Simulation summary

homogeneous gas-phase protolytic reaction between Ni(CH2CHCH2)2 and HBr producing Ni(CH2CHCH2)Br and CH3CHCH2; ωB97X-D3(BJ); d(Ni–Br) of the new bond in the first product: 2.21 Å; Mayer bond order (MBO) of the newly formed Ni–Br bond in the first product: 0.92; Hirshfeld charge of Ni in the first product: 0.14 e; newly formed H–C bond distance in product 2: 1.10 Å; H-C Mayer BO (bond formed, product 2): 0.96